Simulation summary

tetragonal Pd1 Ti5 in P4/mmm, no. 123, (110) surface, 8.2 Å slab; HSE06; calculated bandgap 0.00 eV
Sc6C2Bi3 in I4/mmm, (101) surface, 4.3 Å film; HSE06; calculated bandgap 0.00 eV